r2SCAN on r2SCAN+rVV10 geometries gives one HF molecule in low-density amorphous SiO$_2$ (most stable site in a single supercell, center 2.54 Å from the nearest unperturbed host atom, shortest guest–host distance d(H–O) = 1.64 Å) (remark: not checked against measurements; the glass is a bond-switching model) an incorporation energy E$_{inc}$ (free-gas reference, negative means bound) of -0.38 eV.